Calculations on Li6UO6 (#166) with HSE06 yield a computed direct gap Eg,dir of 4.146 eV.
With vdW-DF-cx, we obtain for a two-dimensional structure of PtS2 (#61) (4 ML) a computed direct gap Eg,dir of 1.487 eV.